Nb3Ni2 (space group No. 139) was studied in r²SCAN, where its D(E) averaged from about 0.2 eV below to about 0.2 eV above EF equals 0.874 states/eV per atom.
Within mBEEF, an IrPdSi2(010) slab (space group No. 11) (8.8 Å film) is found to have a D(E) averaged from about 0.2 eV below to about 0.2 eV above EF of 0.452 states/eV per atom.
Within BEEF-vdW, a Ti3Ru(110) slab (space group No. 225) (8.8 Å film) is found to have a D(E) averaged from about 0.2 eV below to about 0.2 eV above EF of 1.472 states/eV per atom, an electron spin polarization in an energy window around EF of -6.61 % and a maximum atom-resolved spin moment of 0.967 μ_B.
a Mg6Rh2Pd(0001) slab (space group No. 164) (16.9 Å film) was studied in GGA-PBEsol, where its D(E) averaged from about 0.2 eV below to about 0.2 eV above EF equals 0.326 states/eV per atom.
a SrAuGa2Sn(100) slab (space group No. 44) (8.7 Å film) was studied in r²SCAN (remark: doubtful), where its D(E) averaged from about 0.2 eV below to about 0.2 eV above EF equals 0.487 states/eV per atom.
The (101) surface of Zr4RuRh (space group P4/mmm) (15.6 Å film) was studied in HSE, where its D(E) averaged from about 0.2 eV below to about 0.2 eV above EF equals 0.659 states/eV per atom.
Within r²SCAN, a D03 Ta3W(110) slab (9.2 Å film) is found to have a D(E) averaged from about 0.2 eV below to about 0.2 eV above EF of 0.986 states/eV per atom.
Within GGA-PBEsol, the (100) surface of Ti2VC3 (space group I4/mmm) (9.0 Å film) is found to have a D(E) averaged from about 0.2 eV below to about 0.2 eV above EF of 0.443 states/eV per atom.
Within r²SCAN+SOC, a Ta2Ru(001) slab (space group No. 139) (14.5 Å film) is found to have a D(E) averaged from about 0.2 eV below to about 0.2 eV above EF of 1.112 states/eV per atom.
Within GGA-PBEsol, a Sc5Sb4Te(001) slab (space group No. 87) (8.7 Å film) is found to have a D(E) averaged from about 0.2 eV below to about 0.2 eV above EF of 0.303 states/eV per atom.
The (101) surface of RbCo2Se2 (space group I4/mmm) (11.0 Å film) was studied in r²SCAN, where its D(E) averaged from about 0.2 eV below to about 0.2 eV above EF equals 0.452 states/eV per atom, its electron spin polarization in an energy window around EF equals 15.11 % and its maximum atom-resolved spin moment equals 1.913 μ_B.
a PtAg(110) slab (space group No. 129) (5.9 Å film) was studied in mBEEF, where its D(E) averaged from about 0.2 eV below to about 0.2 eV above EF equals 0.763 states/eV per atom.
a CsCl-type LaAg(110) slab (8.0 Å film) was studied in r²SCAN, where its D(E) averaged from about 0.2 eV below to about 0.2 eV above EF equals 1.024 states/eV per atom.
a Sc8Te(10-10) slab (space group No. 189) (7.2 Å film) was studied in vdW-DF2, where its D(E) averaged from about 0.2 eV below to about 0.2 eV above EF equals 1.803 states/eV per atom.
a CaZn4Al2(101) slab (space group No. 139) (4.1 Å film) was studied in optB88-vdW, where its D(E) averaged from about 0.2 eV below to about 0.2 eV above EF equals 0.558 states/eV per atom.
an Ag4Cu3(100) slab (space group No. 107) (5.6 Å film) was studied in r²SCAN+SOC (remark: doubtful: the cells may differ in a second way, such as a distortion that only some of them made, so their differences needn't come from the stated change), where its D(E) averaged from about 0.2 eV below to about 0.2 eV above EF equals 0.297 states/eV per atom.